DFT results

r2SCAN+rVV10 gives a surface Mo atom (bonded to H, O and 10 Mo, and to C of the adsorbate; 1.0 Å below the adsorbate-free surface's top heavy atom) beside intact adsorbed AlEt3 on Mo(110), with half a layer of O in threefold hollows (2×1) (coverage 0.89 per nm²) (remark: at best metastable, as a reacted form is lower) a Mo-H bond distance of 2.01 Å, a Mo-O bond distance of 2.14 Å, a shortest Mo-Mo bond distance of 2.61 Å, a maximum bond distance r_max(Mo–Mo) of 3.24 Å and a surface–adsorbate Mo–C bond length of 2.57 Å.